Simulation summary

When niobium incorporated on the gallium sublattice (Nb_{Ga}) in zinc-blende GaP (net magnetization 2 μB (q = 0), 1 μB (q = -1)) is calculated with DD-r2SCAN (remark: the spin is unsure), the ΔQ (0/-1) is 0.96 amu^½ Å and the largest atomic displacement between the 0 and -1 charge states is 0.05 Å.

We ran DD-r2SCAN on Al on Hf's site next to a vacancy of O in monoclinic HfO2 [P21/c] (on the O site with 4 Hf neighbours at a mean 2.20 Å, net spin 0 μB at charge -1 and 1 μB at charge -2) (remark: the pair isn't bound at some charges) and found that its ΔQ (-1/-2) is 2.46 amu^½ Å and its largest atomic displacement between the -1 and -2 charge states is 0.18 Å.

We ran DFT-HSE06 on a vacancy of Zr in ZrSiO4 [I41/amd] (net spin 1 μB at charge +1 and 0 μB at charge 0) and found that its ΔQ (+1/0) is 2.17 amu^½ Å and its largest atomic displacement between the +1 and 0 charge states is 0.18 Å.

We ran DD-r2SCAN on the phosphorus–vacancy complex (P_{Si}–V_{Si}) in low quartz (SiO2) (net magnetization 0 μB (q = -1), 1 μB (q = -2)) (remark: one charge is never the lowest (negative U)) and found that its ΔQ (-1/-2) is 10.53 amu^½ Å and its largest atomic displacement between the -1 and -2 charge states is 1.40 Å.

When a vacancy of Si next to interstitial F in 4H-SiC [P63mc] (on the quasi-cubic site of Si, net spin 1 μB at charge -2 and 0 μB at charge -3) is calculated with DD-r2SCAN, the ΔQ (-2/-3) is 1.23 amu^½ Å and the largest atomic displacement between the -2 and -3 charge states is 0.21 Å.

When molybdenum incorporated on the aluminum sublattice (Mo_{Al}) in α-Al2O3 (net magnetization 0 μB (q = +3), 1 μB (q = +2)) is calculated with DFT-r2SCAN, the ΔQ (+3/+2) is 1.15 amu^½ Å and the largest atomic displacement between the +3 and +2 charge states is 0.11 Å.

We ran DD-r2SCAN on rhenium incorporated on the indium sublattice (Re_{In}) in bixbyite In2O3 [Ia-3] (6-coordinate In site, mean In–O bond length 2.19 Å, spin-only moments 1 μB (charge +3) and 2 μB (charge +2)) and found that its ΔQ (+3/+2) is 2.20 amu^½ Å and its largest atomic displacement between the +3 and +2 charge states is 0.18 Å.

We ran DD-r2SCAN on As on Al's site in wurtzite AlN [P63mc] (net spin 0 μB at charge +2 and 1 μB at charge +1) (remark: one charge is never the lowest (negative U)) and found that its ΔQ (+2/+1) is 1.80 amu^½ Å and its largest atomic displacement between the +2 and +1 charge states is 0.37 Å.

When iron incorporated on the boron sublattice (Fe_{B}) in c-BN (net magnetization 5 μB (q = 0), 4 μB (q = -1)) is calculated with HISS, the ΔQ (0/-1) is 0.37 amu^½ Å and the largest atomic displacement between the 0 and -1 charge states is 0.03 Å.

We ran HISS on the magnesium–nitrogen complex (Mg_{Zn}–N_{O}) in InGaZnO4 [P2/m] (ordered cation arrangement, O site bonded to 2 Ga and 2 Zn at 2.03 Å on average, net magnetization 1 μB (q = 0), 0 μB (q = -1)) (remark: the pair isn't bound at some charges) and found that its ΔQ (0/-1) is 3.17 amu^½ Å and its largest atomic displacement between the 0 and -1 charge states is 0.21 Å.

We ran DFT-HSE06 on near-interface H interstitial in Si3N4/Si(111) (3.1 Å from interface 2 in a-Si3N4, bonded to 2 Si for q = +1 and to 1 Si for q = -1) (remark: one site in one model; one charge is only metastable; includes a wider rearrangement of the stack; not converged with the cell's size; its depth differs with its charge; this method missed its lab check; includes rebonding) and found that its ΔQ (+1/-1) is 17.9 amu^½ Å.

When the gold–carbon complex (Au_{Si}–C_{i}) in diamond cubic Si [Fd-3m] (net magnetization 2 μB (q = +1), 1 μB (q = 0)) is calculated with DD-r2SCAN (remark: the same atoms are lower as another defect; the spin is unsure), the ΔQ (+1/0) is 1.41 amu^½ Å and the largest atomic displacement between the +1 and 0 charge states is 0.09 Å.

When Ta on Hf's site next to interstitial H in HfZrO4 [Pc] (net spin 1 μB at charge -1 and 0 μB at charge -2, in a metastable form at charge -2) is calculated with DD-r2SCAN, the ΔQ (-1/-2) is 4.81 amu^½ Å and the largest atomic displacement between the -1 and -2 charge states is 0.26 Å.

When Al on Ga's site next to a vacancy of N in wurtzite GaN [P63mc] (net spin 1 μB at charge +2 and 0 μB at charge +1) is calculated with DFT-HSE06 (remark: one charge is never the lowest (negative U); the pair isn't bound at some charges), the ΔQ (+2/+1) is 3.34 amu^½ Å and the largest atomic displacement between the +2 and +1 charge states is 0.22 Å.

We ran DFT-HSE06 on O_i near the a-Al2O3/a-SiO2 interface (at a depth of 0.1 Å in amorphous SiO2 from interface 2, bonded to 1 Al + 1 O for q = +1 and to 3 Al for q = -2) (remark: one site in one model; this method missed its lab check; includes rebonding) and found that its ΔQ (0/-2) is 10.1 amu^½ Å.

When the bismuth–sulfur complex (Bi_{Ge}–S_{Ge}) in α-Ge (net magnetization 1 μB (q = 0), 0 μB (q = -1)) is calculated with DFT-HSE06 (remark: it has rearranged away from the named sites; one charge is never the lowest (negative U)), the ΔQ (0/-1) is 5.29 amu^½ Å and the largest atomic displacement between the 0 and -1 charge states is 0.38 Å.

We ran DFT-HSE06 on a near-interface V_C for SiO2 on polar-face 4H-SiC (model 3) (in 4H-SiC at a depth of 1.2 Å from its Si-face (0001) interface with SiO2 (no. 1), 4 Si in the site's first shell) (remark: one site in one model; the defect moves or rebonds away from this site; this method missed its lab check; includes rebonding) and found that its ΔQ (+2/0) is 10.6 amu^½ Å.

We ran DFT-HSE06 on oxygen vacancy near the Al2O3/Al0.25Ga0.75N(0001) interface (a-Al2O3/Al0.25Ga0.75N(0001) Ga-face, interface 1, 3.1 Å into the a-Al2O3, site bonded to 3 Al) (remark: one site in one model; not converged with the cell's size; a lower structure may be missing; this method missed its lab check; includes rebonding) and found that its ΔQ (+2/0) is 14.5 amu^½ Å.

We ran DD-r2SCAN on the calcium–vacancy complex (Ca_{Ga}–V_{O}) in β-Ga2O3 (mean bond lengths 1.91 Å to the 3 Ga neighbours of the O site and 2.00 Å to the 6 O neighbours of the Ga site, net magnetization 1 μB at charge 0 and 0 μB at charge -1, metastable configuration of charge -1) (remark: one charge is never the lowest (negative U)) and found that its ΔQ (0/-1) is 4.20 amu^½ Å and its largest atomic displacement between the 0 and -1 charge states is 0.34 Å.

We ran DFT-r2SCAN on a vacancy of O in α-quartz GeO2 [P3121] (net spin 1 μB at charge +1 and 0 μB at charge 0, in a metastable form at charge 0) (remark: one charge is never the lowest (negative U)) and found that its ΔQ (+1/0) is 4.09 amu^½ Å and its largest atomic displacement between the +1 and 0 charge states is 0.39 Å.

When the O interstitial near the interfaces of a HfO2/SiO2/Si(001) gate stack (0.9 Å into the amorphous HfO2 from interface 2, the first interface of SiO2 with HfO2, bonded to 1 Hf + 1 O + 1 Si at charge 0, bonded to 1 Hf + 2 Si at charge -2) is calculated with DFT-HSE06 (remark: one site in one model; one charge is only metastable; includes a wider rearrangement of the stack; the defect moves or rebonds away from this site; not converged with the cell's size; its depth differs with its charge; this method missed its lab check; includes rebonding), the ΔQ (-1/-2) is 21.3 amu^½ Å.

We ran HISS on the titanium–hydrogen complex (Ti_{Si}–H_{i}) in beta-Si3N4 (net magnetization 1 μB (q = 0), 0 μB (q = -1), metastable geometry for q = 0) and found that its ΔQ (0/-1) is 3.40 amu^½ Å and its largest atomic displacement between the 0 and -1 charge states is 1.17 Å.

When hafnium incorporated on the lanthanum sublattice (Hf_{La}) in hexagonal La2O3 [P-3m1] (net magnetization 0 μB (q = +1), 1 μB (q = 0), metastable geometry for q = +1) is calculated with DFT-r2SCAN (remark: a lower state was found; one charge is never the lowest (negative U)), the ΔQ (+1/0) is 2.57 amu^½ Å and the largest atomic displacement between the +1 and 0 charge states is 0.10 Å.

When Al on Sc's site in cubic Sc2O3 [Ia-3] (on the Sc site with 6 O neighbours at a mean 2.12 Å, net spin 1 μB at charge +1 and 0 μB at charge 0, in a metastable form at charge 0) is calculated with DFT-r2SCAN, the ΔQ (+1/0) is 2.51 amu^½ Å and the largest atomic displacement between the +1 and 0 charge states is 0.37 Å.